Within r2SCAN, PdY3Na3O8 (R-3m) is found to have a m*_DOS (electrons) of 2.3 m0, a 300 K effective density of conduction-band states NC of 8.6e+19 per cm³, an energy offset of the second conduction band from the first of 0.60 eV, an effective mass of holes of 3.1 m0, a valence-band density-of-states effective mass of 8.2 m0 and a hole effective density of states (Nv) at 300 K of 5.9e+20 per cm³. Within r2SCAN, AlAgRb2H6 (I4/mmm) is found to have a m*_DOS (electrons) of 3.0 m0, a 300 K effective density of conduction-band states NC of 1.3e+20 per cm³, an energy offset of the second conduction band from the first of 2.18 eV, an effective mass of holes of 0.49 m0, a valence-band density-of-states effective mass of 0.87 m0 and a hole effective density of states (Nv) at 300 K of 2e+19 per cm³. Within r2SCAN+U, IrMnZnO6 (P-31c) is found to have a m*_DOS (electrons) of 4.2 m0, a 300 K effective density of conduction-band states NC of 2.2e+20 per cm³, an energy offset of the next same-spin conduction band of 0.00 eV, an effective mass of holes of 3.7 m0, a valence-band density-of-states effective mass of 5.6 m0 and a hole effective density of states (Nv) at 300 K of 3.3e+20 per cm³. Within r2SCAN, BaMgF6 (C2/m) is found to have a m*_DOS (electrons) of 6.3 m0, a 300 K effective density of conduction-band states NC of 4e+20 per cm³, an energy offset of the next same-spin conduction band of 0.05 eV, an effective mass of holes of 4.2 m0, a valence-band density-of-states effective mass of 7.5 m0 and a hole effective density of states (Nv) at 300 K of 5.1e+20 per cm³. DMACuCl3 (P-1) was studied in r2SCAN+rVV10, where its m*_DOS (electrons) equals 7.2 m0, its 300 K effective density of conduction-band states NC equals 4.9e+20 per cm³, its energy offset of the next same-spin conduction band equals 0.01 eV, its spin splitting between the conduction band edges equals 0.00 eV, its effective mass of holes equals 18 m0 and its valence-band density-of-states effective mass equals 7.1 m0. LiKP2O6 (C2/c) was studied in r2SCAN, where its m*_DOS (electrons) equals 0.56 m0, its 300 K effective density of conduction-band states NC equals 1.1e+19 per cm³, its energy offset of the second conduction band from the first equals 0.88 eV, its effective mass of holes equals 42 m0, its valence-band density-of-states effective mass equals 12 m0 and its hole effective density of states (Nv) at 300 K equals 1.1e+21 per cm³. Within r2SCAN, MnTeS (F-43m) is found to have a m*_DOS (electrons) of 2.1 m0, a 300 K effective density of conduction-band states NC of 7.8e+19 per cm³, an energy offset of the next same-spin conduction band of 0.00 eV, an effective mass of holes of 0.85 m0, a valence-band density-of-states effective mass of 2.4 m0 and a hole effective density of states (Nv) at 300 K of 9.2e+19 per cm³. CuCdAsO5H (Pnma) was studied in r2SCAN, where its m*_DOS (electrons) equals 4.2 m0, its 300 K effective density of conduction-band states NC equals 2.1e+20 per cm³, its energy offset of the next same-spin conduction band equals 0.00 eV, its effective mass of holes equals 4.5 m0, its valence-band density-of-states effective mass equals 4.1 m0 and its hole effective density of states (Nv) at 300 K equals 2.1e+20 per cm³. MnMg30CaO32 (P4/mmm) was studied in r2SCAN+U, where its m*_DOS (electrons) equals 0.24 m0, its 300 K effective density of conduction-band states NC equals 2.9e+18 per cm³, its energy offset of the next same-spin conduction band equals 0.97 eV, its spin splitting between the conduction band edges equals 0.08 eV, its effective mass of holes equals 36 m0 and its valence-band density-of-states effective mass equals 7.9 m0. Within r2SCAN+rVV10, Cs3Br2Cl (Immm) is found to have a m*_DOS (electrons) of 0.39 m0, a 300 K effective density of conduction-band states NC of 6.1e+18 per cm³, an energy offset of the second conduction band from the first of 1.14 eV, an effective mass of holes of 2.5 m0, a valence-band density-of-states effective mass of 10 m0 and a hole effective density of states (Nv) at 300 K of 7.9e+20 per cm³. Within r2SCAN+rVV10, CsPaS3 (Pm-3m) is found to have a m*_DOS (electrons) of 7.4 m0, a 300 K effective density of conduction-band states NC of 5.1e+20 per cm³, an energy offset of the second conduction band from the first of 0.00 eV, an effective mass of holes of 0.65 m0, a valence-band density-of-states effective mass of 3.2 m0 and a hole effective density of states (Nv) at 300 K of 1.4e+20 per cm³. anhydrite III (anhydrous calcium sulfate) (P6_422) was studied in r2SCAN, where its m*_DOS (electrons) equals 0.65 m0, its 300 K effective density of conduction-band states NC equals 1.3e+19 per cm³, its energy offset of the second conduction band from the first equals 1.34 eV, its effective mass of holes equals 4.7 m0, its valence-band density-of-states effective mass equals 4.2 m0 and its hole effective density of states (Nv) at 300 K equals 2.1e+20 per cm³. SnAg2Cl6 (R-3) was studied in r2SCAN+rVV10, where its m*_DOS (electrons) equals 0.65 m0, its 300 K effective density of conduction-band states NC equals 1.3e+19 per cm³, its energy offset of the second conduction band from the first equals 1.95 eV, its effective mass of holes equals 9.7 m0, its valence-band density-of-states effective mass equals 18 m0 and its hole effective density of states (Nv) at 300 K equals 1.9e+21 per cm³. Within r2SCAN, GaNiLa2Se5 (Cmc2_1) is found to have a m*_DOS (electrons) of 1.5 m0, a 300 K effective density of conduction-band states NC of 4.5e+19 per cm³, an energy offset of the next same-spin conduction band of 0.18 eV, an effective mass of holes of 1.4 m0, a valence-band density-of-states effective mass of 2.4 m0 and a hole effective density of states (Nv) at 300 K of 9.6e+19 per cm³. Within r2SCAN, Mg2KCl5 (Cmcm) is found to have a m*_DOS (electrons) of 0.43 m0, a 300 K effective density of conduction-band states NC of 7.1e+18 per cm³, an energy offset of the second conduction band from the first of 0.62 eV, an effective mass of holes of 1.6 m0, a valence-band density-of-states effective mass of 6.2 m0 and a hole effective density of states (Nv) at 300 K of 3.8e+20 per cm³. PaSeSBr (P3m1) was studied in r2SCAN+rVV10, where its m*_DOS (electrons) equals 23 m0, its 300 K effective density of conduction-band states NC equals 2.8e+21 per cm³, its energy offset of the second conduction band from the first equals 0.00 eV, its effective mass of holes equals 1.7 m0, its valence-band density-of-states effective mass equals 5.1 m0 and its hole effective density of states (Nv) at 300 K equals 2.9e+20 per cm³. AgTl2NaF6 (R3) was studied in r2SCAN, where its m*_DOS (electrons) equals 1.2 m0, its 300 K effective density of conduction-band states NC equals 3.2e+19 per cm³, its energy offset of the second conduction band from the first equals 2.44 eV and its E(VB) − E(VB−1) equals 0.00 eV. HgKF2 (Pm) was studied in r2SCAN, where its m*_DOS (electrons) equals 1.2 m0, its 300 K effective density of conduction-band states NC equals 3.3e+19 per cm³, its energy offset of the second conduction band from the first equals 1.85 eV, its effective mass of holes equals 2.7 m0, its valence-band density-of-states effective mass equals 7.0 m0 and its hole effective density of states (Nv) at 300 K equals 4.6e+20 per cm³. NpHgPbCl6 (P-31c) was studied in r2SCAN+rVV10, where its m*_DOS (electrons) equals 18 m0, its 300 K effective density of conduction-band states NC equals 2e+21 per cm³, its energy offset of the next same-spin conduction band equals 0.00 eV, its spin splitting between the conduction band edges equals 0.54 eV, its effective mass of holes equals 5.6 m0 and its valence-band density-of-states effective mass equals 2.8 m0. Within r2SCAN+rVV10, ZnHgTe2 (Cm) is found to have a m*_DOS (electrons) of 0.051 m0, a 300 K effective density of conduction-band states NC of 2.9e+17 per cm³, an energy offset of the second conduction band from the first of 0.74 eV, an effective mass of holes of 0.36 m0, a valence-band density-of-states effective mass of 0.60 m0 and a hole effective density of states (Nv) at 300 K of 1.2e+19 per cm³. CoPuF6 (R-3) was studied in r2SCAN+U, where its m*_DOS (electrons) equals 24 m0, its 300 K effective density of conduction-band states NC equals 2.9e+21 per cm³, its energy offset of the next same-spin conduction band equals 0.54 eV, its spin splitting between the conduction band edges equals 0.94 eV, its effective mass of holes equals 14 m0 and its valence-band density-of-states effective mass equals 15 m0. Within r2SCAN+rVV10, AcSr2TlS4 (P2/m) is found to have a m*_DOS (electrons) of 0.82 m0, a 300 K effective density of conduction-band states NC of 1.8e+19 per cm³, an energy offset of the second conduction band from the first of 1.81 eV, an effective mass of holes of 0.59 m0, a valence-band density-of-states effective mass of 0.67 m0 and a hole effective density of states (Nv) at 300 K of 1.4e+19 per cm³. SnGeF6 (C2/c) was studied in r2SCAN, where its m*_DOS (electrons) equals 1.1 m0, its 300 K effective density of conduction-band states NC equals 2.9e+19 per cm³, its energy offset of the second conduction band from the first equals 0.64 eV, its effective mass of holes equals 6.2 m0, its valence-band density-of-states effective mass equals 14 m0 and its hole effective density of states (Nv) at 300 K equals 1.3e+21 per cm³. Within r2SCAN+U+rVV10, MoRbCl6 (C2/c) is found to have a m*_DOS (electrons) of 4.1 m0, a 300 K effective density of conduction-band states NC of 2.1e+20 per cm³, an energy offset of the next same-spin conduction band of 0.00 eV, a spin splitting between the conduction band edges of 0.78 eV, an effective mass of holes of 3.0 m0 and a valence-band density-of-states effective mass of 2.0 m0. Within r2SCAN+rVV10, MgEuRb2Sb2 (P-4m2) is found to have a m*_DOS (electrons) of 0.32 m0, a 300 K effective density of conduction-band states NC of 4.6e+18 per cm³, an energy offset of the next same-spin conduction band of 0.20 eV, a valence-band density-of-states effective mass of 47 m0, a hole effective density of states (Nv) at 300 K of 8.1e+21 per cm³ and a valence-band separation Ev1 − Ev2 within the VBM spin channel of 0.00 eV. Within r2SCAN, ZnAgSr2F8 (P-1) is found to have a m*_DOS (electrons) of 15 m0, a 300 K effective density of conduction-band states NC of 1.5e+21 per cm³, an energy offset of the next same-spin conduction band of 3.22 eV, a spin splitting between the conduction band edges of 3.18 eV, an effective mass of holes of 15 m0 and a valence-band density-of-states effective mass of 9.7 m0. Cr4Mn3CeO12 (Im-3) was studied in r2SCAN+U, where its m*_DOS (electrons) equals 7.4 m0, its 300 K effective density of conduction-band states NC equals 5e+20 per cm³, its energy offset of the next same-spin conduction band equals 0.00 eV, its spin splitting between the conduction band edges equals 0.94 eV, its effective mass of holes equals 20 m0 and its valence-band density-of-states effective mass equals 7.4 m0. CrBiF6 (R-3) was studied in r2SCAN+U, where its m*_DOS (electrons) equals 1.9 m0, its 300 K effective density of conduction-band states NC equals 6.5e+19 per cm³, its energy offset of the next same-spin conduction band equals 0.28 eV, its spin splitting between the conduction band edges equals 0.77 eV, its effective mass of holes equals 3.6 m0 and its valence-band density-of-states effective mass equals 4.6 m0. EuI2 (Pnma) was studied in r2SCAN+rVV10, where its m*_DOS (electrons) equals 0.49 m0, its 300 K effective density of conduction-band states NC equals 8.5e+18 per cm³, its energy offset of the next same-spin conduction band equals 0.10 eV, its spin splitting between the conduction band edges equals 0.50 eV, its valence-band density-of-states effective mass equals 22 m0 and its hole effective density of states (Nv) at 300 K equals 2.6e+21 per cm³. Within r2SCAN+U, MnTlF4 (C2/c) is found to have a m*_DOS (electrons) of 6.4 m0, a 300 K effective density of conduction-band states NC of 4e+20 per cm³, an energy offset of the next same-spin conduction band of 0.08 eV, a spin splitting between the conduction band edges of 1.89 eV, an effective mass of holes of 4.4 m0 and a valence-band density-of-states effective mass of 3.5 m0. C18H12N2O6 (P-1) was studied in r2SCAN+rVV10, where its m*_DOS (electrons) equals 8.6 m0, its 300 K effective density of conduction-band states NC equals 6.3e+20 per cm³, its energy offset of the second conduction band from the first equals 0.00 eV, its effective mass of holes equals 4.8 m0, its valence-band density-of-states effective mass equals 6.1 m0 and its hole effective density of states (Nv) at 300 K equals 3.8e+20 per cm³. Sc2TeO6 (P321) was studied in r2SCAN, where its m*_DOS (electrons) equals 0.98 m0, its 300 K effective density of conduction-band states NC equals 2.4e+19 per cm³, its energy offset of the second conduction band from the first equals 0.30 eV, its effective mass of holes equals 11 m0, its valence-band density-of-states effective mass equals 13 m0 and its hole effective density of states (Nv) at 300 K equals 1.2e+21 per cm³.